First-principles data

Sn3PtO8 (space group Immm, No. 71) / PET-OMAD-S (machine-learned potential) / highest zone-center phonon frequency of the computed cell: 739.4 cm-1 / alloy formation enthalpy from the Pnnm parent compounds PtO2 and SnO2: 25.06 meV per atom
Hg3Sb2AsP3 (space group Cm, No. 8) / r2SCAN+D3(BJ) / highest zone-center phonon frequency of the computed cell: 384.2 cm-1 / alloy formation enthalpy from the R3m parent compounds HgAsP and HgSbP: 2.778 meV per atom
Cu2C4N2H4IBr (space group P1) / HSE06+D3 / highest zone-center phonon frequency of the computed cell: 3206 cm-1 / alloy formation enthalpy from the P-1 parent compounds CuC2NH2Br and CuC2NH2I: 2.343 meV per atom
In3Al2AsN2P2 (space group Cm, No. 8) / DFT (r2SCAN) / highest zone-center phonon frequency of the computed cell: 691.1 cm-1 / alloy formation enthalpy from the Cm parent compounds In3Al2N3P2 and In3Al2As3P2: 70.67 meV per atom
TaNb3P2N2 (space group Cm, No. 8) / DFT (r2SCAN) / highest zone-center phonon frequency of the computed cell: 496.7 cm-1 / alloy formation enthalpy from the Cm parent compounds TaNb3P4 and TaNb3N4: 258.6 meV per atom
Cd3S2Te (space group I-4m2, No. 119) / hybrid DFT (HSE06) / highest zone-center phonon frequency of the computed cell: 274.8 cm-1
Ge5C (space group Imm2, No. 44) / SevenNet-l3i5 (machine-learned potential) (remark: doubtful: it relaxed to a cell whose proportions differ from the given one's by over 8%) / highest zone-center phonon frequency of the computed cell: 506.0 cm-1
Zr2Pd3Ag (space group P4mm) / SevenNet-0 (machine-learned potential) / highest zone-center phonon frequency of the computed cell: 182.8 cm-1
zinc-blende GaSb (space group F-43m, No. 216) / DFT (r2SCAN) / highest zone-center phonon frequency of the computed cell: 223.1 cm-1
rhombohedral Ba2BiSbO6 / MACE-MPA-0 (machine-learned potential) / highest zone-center phonon frequency of the computed cell: 665.3 cm-1
NbOIBr (space group P1, No. 1) / r2SCAN+D3(BJ) / highest zone-center phonon frequency of the computed cell: 500.8 cm-1 / alloy formation enthalpy from the C2 parent compounds NbOBr2 and NbOI2: 5.324 meV per atom
Y2CrN3 (space group C2/m) / DFT (r2SCAN) / highest zone-center phonon frequency of the computed cell: 688.3 cm-1 / largest atomic spin magnetic moment: 2.709 μB
CaMg3AsSe2Cl (space group Immm, No. 71) / hybrid DFT (HSE06) / highest zone-center phonon frequency of the computed cell: 286.7 cm-1 / alloy formation enthalpy from the I4/mmm parent compounds Ca4AsSe2Cl and Mg4AsSe2Cl: 24.37 meV per atom
BeZn3Te4 (space group P-43m, No. 215) / DFT (PBEsol) / highest zone-center phonon frequency of the computed cell: 431.6 cm-1 / alloy formation enthalpy from the F-43m parent compounds ZnTe and BeTe: 11.31 meV per atom
Lu4O4HF3 (space group Pm) / hybrid DFT (HSE06) / highest zone-center phonon frequency of the computed cell: 1027 cm-1 / alloy formation enthalpy from the R-3m parent compounds LuOH and LuOF: 6.740 meV per atom
Cs2KInBrCl3 (space group Pm) / DFT (PBEsol) / highest zone-center phonon frequency of the computed cell: 134.3 cm-1 / alloy formation enthalpy from the P2/m parent compounds Cs2KInBr4 and Cs2KInCl4: 3.817 meV per atom
InSnTe3 (space group P-31m, No. 162) / r2SCAN+D3(BJ) / highest zone-center phonon frequency of the computed cell: 206.3 cm-1
CsRb5Cl2Br4 (space group C2/m, No. 12) / hybrid DFT (HSE06) / highest zone-center phonon frequency of the computed cell: 110.3 cm-1 / alloy formation enthalpy from the Immm parent compounds Cs3ClBr2 and Rb3ClBr2: 2.690 meV per atom
Ta3W3Li4 (space group Amm2, No. 38) / MACE-MPA-0 (machine-learned potential) (remark: doubtful: it relaxed to a cell whose proportions differ from the given one's by over 8%) / highest zone-center phonon frequency of the computed cell: 357.6 cm-1
Fr2Rb2Cu3AgTe4 (space group Cm, No. 8) / hybrid DFT (HSE06) / highest zone-center phonon frequency of the computed cell: 168.3 cm-1 / alloy formation enthalpy from the P-3m1 parent compounds FrRbAg2Te2 and FrRbCu2Te2: 7.844 meV per atom
BaSr3O4 (space group P63/mmc, No. 194) / DFT (r2SCAN) / highest zone-center phonon frequency of the computed cell: 496.1 cm-1
AcCuF6 (space group C2/m, No. 12), at 5 GPa / DFT (PBEsol) / highest zone-center phonon frequency of the computed cell: 583.2 cm-1 / largest atomic spin magnetic moment: 1.103 μB
Nb3Mn2Ag (space group P4/mmm, No. 123) / SevenNet-0 (machine-learned potential) / highest zone-center phonon frequency of the computed cell: 236.3 cm-1
Au2Zn (space group C2/m, No. 12) / PET-MAD-S 1.6 (machine-learned potential) / highest zone-center phonon frequency of the computed cell: 165.8 cm-1